{"compound": "amorphous InGaZnO4", "system": "Ga atom (bonded to 5 O; to 6 O without the defect; 2.49 Å from the defect) at an O vacancy holding one H (charge -1; as H on metal; the missing O was bonded to 1 In and 3 Ga; nearest metals Ga at 2.0 Å, Ga at 2.2 Å, Ga at 2.5 Å, In at 2.5 Å and In at 2.9 Å)", "method": "r2SCAN meta-GGA", "remark": "such values missed their lab check; a learned potential made the glass; metals trap two of the electrons, and in HSE06 such forms are almost never as stable as charge +1", "quadrupole coupling C_Q of ⁷¹Ga [MHz]": 18.4, "field-gradient asymmetry η": 0.12}
{"compound": "near-interface As dangling bond back-bonded to one Al, one Ga and one In in Al₂O₃/As-terminated In₀.₅Ga₀.₅As(001)", "system": "1.1 Å into the In0.5Ga0.5As from interface 1, the upper As-terminated (001) face of In0.5Ga0.5As against Al2O3, total charge 0, reaction: among the atoms of As• + H2O, a step that breaks O-H and forms As-H", "method": "LC-ωPBE + transition-state theory with a kT/h prefactor", "remark": "one path at one site in one model; a more direct path may be much lower; may include a change elsewhere in the stack; not checked against measurements", "log10 of the zero-point-corrected forward rate per second (at 125 °C)": 10.1, "log10 of the zero-point-corrected forward rate per second (at 400 °C)": 11.5}
{"compound": "cubic diamond (C)", "system": "Sc substitutional, charge +1, no free-carrier scattering, 1e20 defects/cm³", "method": "PBEsol (partly with r2SCAN force constants) + T-matrix and Boltzmann transport", "remark": "the same calculation in r2SCAN missed its lab check on dopants that give free carriers; rough, as its electronic state depends on the k-points; rough, as it relaxed to another structure than r2SCAN's; that move may be an artifact of one k-point; rough, as its distortion may be an artifact of one k-point", "mean phonon-defect scattering rate from the force-constant change alone (4 THz) [ns⁻¹]": 1.2, "mean phonon-defect scattering rate from the force-constant change alone (6 THz) [ns⁻¹]": 7.4, "mean phonon-defect scattering rate from the force-constant change alone (8 THz) [ns⁻¹]": 55, "mean phonon-defect scattering rate from the force-constant change alone (12 THz) [ns⁻¹]": 170, "mean phonon-defect scattering rate from the force-constant change alone (16 THz) [ns⁻¹]": 200, "mean phonon-defect scattering rate from the force-constant change alone (24 THz) [ns⁻¹]": 140}
{"compound": "amorphous HfO₂ with 6.7 OH/nm²", "system": "reaction C5H13O2Si* + H2 → C5H14O2Si + H* at a full inhibitor layer of trimethoxy(propyl)silane (bound by Si(nPr)(OMe)3 + H* → SiC5H13O2* + CH4O; 2.5 per nm²), 1.19 nm² cell", "method": "HSE06-D3(BJ)//r2SCAN+rVV10", "remark": "r2SCAN+rVV10 missed its lab check on layers' densities and losses; one patch of a glass that a learned potential made; the reference surface relaxed to a lower form", "reaction energy (from the separated reactants to the adsorbed products) [eV]": 1.68, "reaction energy (from the separated reactants to the separated products) [eV]": 2.23, "desorption energy of the gaseous product [eV]": 0.56}
{"compound": "cubic CaF₂", "system": "Cl at the F position", "method": "r2SCAN meta-GGA", "distance from the Cl atom to its nearest neighbour, F (charge +4) [Å]": 1.77, "displacement of the Cl atom from the lattice site (charge +4) [Å]": 1.86, "distance from the Cl atom to its nearest neighbour, F (charge +2) [Å]": 1.86, "displacement of the Cl atom from the lattice site (charge +2) [Å]": 0.04, "distance from the Cl atom to its nearest neighbour, F (charge +1) [Å]": 2.43, "displacement of the Cl atom from the lattice site (charge +1) [Å]": 0.01}
{"compound": "amorphous multicomponent oxide with In, Ga and Zn cations in a mole ratio of 1:3:6", "system": "O atom (bonded to 2 Ga and 1 Zn; 3.95 Å from the defect) at an O vacancy holding two H (charge +2; as one H on metal and a hydroxyl; the missing O was bonded to 1 Ga and 3 Zn; nearest metals Ga at 1.8 Å, Zn at 2.1 Å, Zn at 2.3 Å, Zn at 2.8 Å and Zn at 3.3 Å)", "method": "LAK on r2SCAN geometries", "remark": "such values missed their lab check; a learned potential made the glass; the structure isn't a minimum in HSE06", "quadrupole coupling C_Q of ¹⁷O [MHz]": 4.64}
{"compound": "Al₃Ti", "space_group": "I4/mmm", "system": "Mg at the Al position, the lowest of the inequivalent sites, rich limits set by the pure elements or spontaneous vacancies, ignoring other compounds", "method": "optB86b-vdW on r2SCAN geometries", "remark": "not checked against measurements", "solution energy (Ti-rich, Mg from bulk Mg) [eV]": 0.44, "solution energy (Al-rich, Mg from bulk Mg) [eV]": 0.98}
{"compound": "wet-etch step in which aqueous HF₂⁻ breaks the Ge-O bond of the GeO₂ cluster model Ge(OH)₃-OGeH₃", "system": "3 further explicit waters, etchant at 1 mol/L, associative path", "method": "ωB97M-V/C-PCM//B3LYP-D4", "remark": "this method missed its lab check; the change with temperature is unreliable", "log10 of the Eyring rate per bond in s⁻¹ (80 °C, 1 mol/L of etchant)": 6.0}